[LDA] t-HfO₂:La (P42/nmc) with 6.25% La on the cation sublattice and 1.56% charge-compensating V_O on the O sublattice, Hf₃₀La₂O₆₃ SQS supercell, one configuration, matched to the polar phase's (111) plane at +2% biaxial strain, own lowest-energy orientation (remark: not checked against measurements; the tetragonal cell is distorted, and is tetragonal only on average): shortest cell edge in the pseudocubic setting = 5.073 Å, second-longest pseudocubic lattice parameter = 5.101 Å, longest pseudocubic lattice constant = 5.159 Å
[LDA] gadolinium and niobium co-doped ZrO₂, monoclinic P21/c polymorph, 3.12% and 3.12% of cation sites respectively, fully relaxed Zr₃₀GdNbO₆₄ supercell, one special quasi-random structure (remark: not checked against measurements): shortest cell edge in the pseudocubic setting = 5.089 Å, second-longest pseudocubic lattice parameter = 5.189 Å, longest pseudocubic lattice constant = 5.239 Å
[PBEsol] defective monoclinic Hf₀.₇₅Zr₀.₂₅O₂ (P21/c) containing non-charge-compensated O vacancies, 6.25% of O sites, fully relaxed Hf₂₄Zr₈O₆₀ supercell, one special quasi-random structure (remark: not checked against measurements): shortest cell edge in the pseudocubic setting = 5.084 Å, second-longest pseudocubic lattice parameter = 5.191 Å, longest pseudocubic lattice constant = 5.235 Å
[PBEsol] tetragonal (P42/nmc) HfO2 with La on 6.25% of the cation sites, Al on 6.25% of the cation sites and compensating vacancies on 3.12% of the O sites, stress-free, one quasi-random Hf28La2Al2O62 cell (remark: not checked against measurements; the tetragonal cell is distorted, and is tetragonal only on average): shortest cell edge in the pseudocubic setting = 5.076 Å, second-longest pseudocubic lattice parameter = 5.086 Å, longest pseudocubic lattice constant = 5.139 Å